Al3Co (No. 194) by OFR2 => density of states within about 0.4 eV of the Fermi level 0.218 states/eV per atom
Al5AsInN5 (No. 156), neutral V_Al center (site 4 of 5), 36-site supercell by SCAN => density of states within about 0.4 eV of the Fermi level 0.070 states/eV per atom
AgAu2Ga2Sc (No. 164) by DFT (PBEsol) => density of states within about 0.4 eV of the Fermi level 0.448 states/eV per atom
As3Ge2SeY6 (No. 2), neutral As_Ge center, 36-site supercell by HSE06 hybrid DFT => density of states within about 0.4 eV of the Fermi level 0.234 states/eV per atom
WPt2 (Immm), Sb substituting for W, 1 in 9 by r2SCAN meta-GGA => lattice constant a 2.788 Å, lattice constant b 3.969 Å, lattice constant c 8.336 Å, mean distance from the doped site to its 12 nearest neighbours 2.835 Å, change in volume per atom 1.382 %
(110) Cl2LiO4Sb3 surface (No. 38), film thickness 7.5 Å by HSE06 hybrid DFT => electron affinity 3.02 eV
Sb2S3, sheet by r2SCAN meta-GGA => electron affinity 4.08 eV
Li2AgInCl6 (R3), Pb substituting for In, 1 in 4 by HSE06 hybrid DFT => substitution energy 1.79 eV